Simulation summary

[HSE06 (relaxed in HSE06)] interstitial O2 molecule in InGaZnO4 (amorphous, low density, 5.53 g/cm³), at a site beside a void where it rests at charge 0 as a triplet O2 molecule, with O bonded to no metal, and O bonded to no metal (remark: a learned potential made the glass; not checked against measurements, and a related check on crystals missed; one site in one model): effective correlation energy U = -0.46 eV
[DFT-r2SCAN] interstitial hydrogen near the interface of a HfO2/SiO2 stack on Si0.75Ge0.25(001) strained to the Si lattice, 1.6 Å into the amorphous SiO2 from interface 1, the upper (001) face of Si0.75Ge0.25 against SiO2, bonded to 1 O at charge +1, bonded to 1 Si at charge -1 (remark: one site in one model; a lower state of another sort isn't counted; its depth differs with its charge; the same calculation in HSE06 missed its lab check): effective correlation energy U (charge 0) = -2.36 eV